Task: estimate the PBEsol result for the dilute limit of Fe doping in tetragonal Hf$_4$TaN$_4$ in I4/m, No. 87.
Answer: Fe solution enthalpy 1.97 eV, enthalpy of solution of Fe at saturation 2.42 eV and misfit volume of Fe -2.7 Å³

Q: What does PBEsol give for the dilute limit of Fe doping in tetragonal Ti$_4$MoC$_4$ in I4/m, No. 87?
A: The Fe solution enthalpy is 0.83 eV, the enthalpy of solution of Fe at saturation is 0.91 eV and the misfit volume of Fe is -3.6 Å³.